Co2 Mn1 Ni2 (C2/m, No. 12) by DFT-LDA (remark: doubtful: it includes the strain energy of another functional's geometry) => formation energy per atom 0.1 eV per atom
Br6 Rb1 Sc1 Zn1 (P312, No. 149) by r2SCAN meta-GGA => low-frequency dielectric constant 8
Hf1 S3 Se1 Zr1 (P3m1, No. 156) by rev-vdW-DF2 => hole effective mass (harmonic mean over directions) 0.299 m0
Si7 Sn3 (I$\bar{4}$m2, No. 119), -1.5% isotropic strain within the (001) plane by r2SCAN meta-GGA => a-axis lattice constant 4.000 angstrom, c-axis length 29.48 angstrom, crystallographic density D$_x$ 3.892 g/cm^3, average nearest-neighbor distance ⟨d$_{NN}$⟩ 2.455 angstrom, shortest bond length from Si to its first coordination sphere 2.387 angstrom, first-shell Si bond distance (max.) 2.549 angstrom
As1 Ge1 Ru2 Sr1 (I4mm, No. 107) by DFT (PBEsol) (remark: doubtful: it relaxed to a cell whose proportions differ from the given one's by over 8%) => atomic volume 19 Å^3/atom
Li2Cd2BrCl5 (P1) by r2SCAN meta-GGA => theoretical lowest direct band-gap energy E$_{dir}$ 3.559 eV
PdInSn (F-43m) by AM05 => density of states N(E) averaged over approximately E$_F$ ± 0.4 eV 0.363 states/eV per atom
Ca1 Cu2 Si1 (P6$_3$/mmc, No. 194) by PET-MAD-S 1.6 (machine-learned potential) => lowest optical phonon frequency at Γ (imaginary shown as negative) 54.36 cm⁻¹
Au1 Ir1 S2 (R$\bar{3}$m, No. 166) by HSE06 hybrid DFT => theoretical E$_g$ 2.1 eV
As4 Ge1 Mg2 Sn1 (I$\bar{4}$, No. 82) by DFT (PBEsol) => atomic volume 26 Å^3/atom
Au3 Zn1 (Pm$\bar{3}$m, No. 221) by MACE-MPA-0 (machine-learned potential) (remark: without LO-TO splitting) => highest optical phonon frequency at Γ 133 cm⁻¹
La1 Pd1 Pt1 Y1 (Amm2, No. 38) by r²SCAN+SOC => atomic volume 24 Å^3/atom
S4 Se2 Sn2 Zr1 (Cm, No. 8) by rVV10 => atomic volume 25 Å^3/atom
Ga2Al2P3Sb (P3m1) by DFT (PBEsol) => lowest optical phonon frequency at Γ (imaginary shown as negative) 44.48 cm⁻¹
Na4 S1 Se3 (P3m1, No. 156) by SOGGA11-X => atomic volume 25 Å^3/atom
Ac1 F2 I1 (P$\bar{3}$m1, No. 164), [1$\bar{1}$00] axis strained uniaxially by -2.4% by r²SCAN+rVV10 => theoretical lowest direct band-gap energy E$_{dir}$ 4.748 eV
Al1 As1 Ca2 O6 (Fm$\bar{3}$m, No. 225) by M11-L => average electron effective mass 0.32 m0
Al1 As5 In4 (I$\bar{4}$m2, No. 119) by MACE-MPA-0+D3(BJ) (machine-learned potential) => atomic volume 27 Å^3/atom
Zn2STe (P3m1), +2.4% biaxial strain in the (11-20) plane by BEEF-vdW (remark: doubtful: the gap is so narrow that the bands may be crossed or inverted) => theoretical lowest direct band-gap energy E$_{dir}$ 0.029 eV
Cu3 O5 Sr2 (Cmmm, No. 65) by HSE06 hybrid DFT => density of states N(E) averaged over approximately E$_F$ ± 0.4 eV 0.211 states/eV per atom
Ca1 La2 Ru1 (P4/mmm, No. 123) by PET-OMat-S (machine-learned potential) => lowest optical phonon frequency at Γ (imaginary shown as negative) 43.99 cm⁻¹
Mo3 Nb4 Ta2 W3 (Cm, No. 8) by r²SCAN+SOC => formation energy per atom -0.1 eV per atom
trigonal Se, +3% uniaxial deformation along [0001], cell otherwise fixed by DFT-LDA (remark: doubtful: it relaxed to a cell whose proportions differ from the given one's by over 8%) => theoretical E$_g$ 0.0 eV [experiment: unstrained Se (hexagonal, P3121): band gap 1.74 eV (300 K)]
Cu1 K1 Mg1 Se2 (P2/c, No. 13), 6 GPa by HLE16 => theoretical E$_g$ 3.3 eV